formula & symmetry & method & CBM effective mass [m₀] \\
\hline
Li2HgSnSe4 & I-42m & r2SCAN+rVV10 & 0.17 \\
tetragonal O$_{3}$RaZn$_{2}$ & I4/mmm, no. 139 & DFT-r2SCAN & 0.23 \\
C18H18CoN4O6 & P-1 & r2SCAN+rVV10 & 4.40 \\
monoclinic MgO$_{6}$PtY$_{2}$ & P2$_{1}$/c, no. 14 & DFT-r2SCAN & 2.80 \\
triclinic C$_{9}$H$_{13}$Cl$_{2}$N$_{3}$O$_{4}$PtS & P$\bar{1}$, no. 2 & r2SCAN+rVV10 & 20.00 \\
monoclinic FLaSe$_{2}$ & Pm, no. 6 & r2SCAN+rVV10 & 0.40 \\
monoclinic CrNdOS$_{2}$ & C2/m, no. 12 & DFT-r2SCAN & 1.60 \\
orthorhombic S$_{4}$SnSr$_{3}$ & Pmmm, no. 47 & r2SCAN+rVV10 & 0.23 \\